DFT results

| crystal | symmetry | system | theory | remark | result |
|---|---|---|---|---|---|
| tetragonal ordered BaS0.5Te0.5 | P4/mmm | - | DFT (r2SCAN) | - | energy relative to the R-3m structure 59.54 meV/atom |
| cubic Au1 Ba2 Bi1 | Fm-3m | - | DFT-PBEsol | - | volume 35 Å³/atom |
| tetragonal Cu1 Hf1 Zr4 | P4/mmm | - | PET-MAD-S 1.6 (machine-learned potential) | - | energy of formation 0.0 eV/atom |
| palmierite-type Ba3Nb2O8 | R-3m | -2% (10-10) biaxial strain | MS1 | - | computed band gap 5.2 eV |
| AuPdIn2 | Pm | - | DFT-PBEsol | doubtful: it relaxed to a cell whose proportions differ from the given one's by over 8% | energy of formation -0.3 eV/atom |
| tetragonal Au2 Ba1 In2 | I4/mmm | - | SOGGA | - | lowest optical phonon at the zone centre (negative if imaginary) 53.04 cm⁻¹ |
| Sc4AsS3 | I4/mmm | - | DFT-PBEsol | - | elastic constant C33 255.4 GPa; elastic constant C44 39.26 GPa; Poisson's ratio (Hill average) 0.257; longitudinal speed of sound in a polycrystal 6.729 km/s; transverse speed of sound in a polycrystal 3.847 km/s; elastic Debye temperature 487.7 K |
| tetragonal Li2 O1 | P42/mnm | (001) biaxial strain, ε_∥ = +3%, ε_⊥ = 0 | PET-OMAD-S (machine-learned potential) | - | energy relative to the unstrained cell 7.270 meV/atom; mean in-plane stress, positive in tension 3.921 GPa |
| tetragonal Cu2 Na1 Se4 V1 | P-42m | - | BLYP | - | energy of formation -0.7 eV/atom |
| triclinic Bi2 Se5 Sn1 | P1 | - | r2SCAN+D3(BJ) | - | mean electron mass 0.63 m_e |
| tetragonal Al2 As1 Cu1 S2 | I-4m2 | - | WC | - | computed smallest direct gap 0.849 eV |
| TaVSn2 | I4mm | at 2 GPa | DFT (r2SCAN) | - | volume 20 Å³/atom |